{"formula": "CdHg4STe4 (100)", "sg": "Imm2", "case": "t_film = 4.5 Å", "xc": "DFT (PBEsol)", "calculated E_g^dir [eV]": 1.428}
{"formula": "Y5Pd4In", "sg": "P4/mmm", "case": "Ca substituting for Y (14-fold site), 1 in 20", "xc": "r2SCAN meta-GGA", "density of states N(E) averaged over approximately E_F ± 0.4 eV [states/eV per atom]": 0.580}
{"formula": "KTlSe2", "sg": "I4/mcm", "case": "(100) surface, 12.0 Å film", "xc": "DFT (PBEsol)", "surface energy σ [J m⁻²]": 0.21}
{"formula": "orthorhombic dicobalt silicide (110)", "case": "t_film = 4.4 Å", "xc": "MACE-MPA-0 (machine-learned potential)", "surface energy σ [J m⁻²]": 2.42}
{"formula": "intermetallic YScPt2", "sg": "P21/m", "case": "silver on the platinum site (Ag(Pt)) (10-fold site), on 1 of 16 sublattice sites", "xc": "r2SCAN meta-GGA", "density of states N(E) averaged over approximately E_F ± 0.4 eV [states/eV per atom]": 0.511}
{"formula": "intermetallic La2AgCu (010)", "sg": "Pmn21", "case": "t_film = 22.4 Å", "xc": "HSE06 hybrid DFT", "remark": "doubtful: it includes the strain energy of another functional's geometry", "surface energy σ [J m⁻²]": 0.93}
{"formula": "Mo2STe3", "sg": "Pmn21", "case": "two-dimensional crystal, 1 ML", "xc": "r2SCAN+rVV10", "CBM effective mass [m₀]": 0.61}
{"formula": "WMoSiGe3 (010)", "sg": "Cm", "case": "t_film = 4.9 Å", "xc": "DFT (PBEsol)", "surface energy σ [J m⁻²]": 2.18}
{"formula": "Ti6NO", "sg": "P-31c", "xc": "DFT (PBEsol)", "density of states N(E) averaged over approximately E_F ± 0.4 eV [states/eV per atom]": 0.742}
{"formula": "SnHgS2 (tin mercury sulfide)", "sg": "P-3m1", "xc": "DFT (PBEsol)", "remark": "without LO-TO splitting", "ω_max(Γ) [cm⁻¹]": 339}
{"formula": "intermetallic TiAu2Zn2 (001)", "sg": "Cmcm", "case": "t_film = 8.6 Å", "xc": "r2SCAN meta-GGA", "density of states N(E) averaged over approximately E_F ± 0.2 eV [states/eV per atom]": 0.600}
{"formula": "La2TaN3O (100)", "sg": "Immm", "case": "t_film = 5.9 Å", "xc": "HISS", "calculated E_g^dir [eV]": 1.710}
{"formula": "intermetallic Ca4YIn5 (110)", "sg": "P4/mmm", "case": "t_film = 5.4 Å", "xc": "HSE06 hybrid DFT", "density of states N(E) averaged over approximately E_F ± 0.2 eV [states/eV per atom]": 0.690}
{"formula": "K2PbSn2Se4 (potassium lead tin selenide)", "sg": "C2/m", "xc": "MACE-MPA-0+D3(BJ) (machine-learned potential)", "remark": "without LO-TO splitting", "ω_max(Γ) [cm⁻¹]": 195}
{"formula": "Cd2HgS3", "sg": "Cmc21", "xc": "vdW-DF2", "remark": "doubtful: it includes the strain energy of another functional's geometry", "ΔH_f [eV/atom]": -0.58}
{"formula": "GdCu2O4", "sg": "I41/a", "case": "neutral Gd vacancy, 28-atom cell, from the pure elements", "xc": "PET-OMat-S (machine-learned potential)", "formation enthalpy [eV]": 10.05}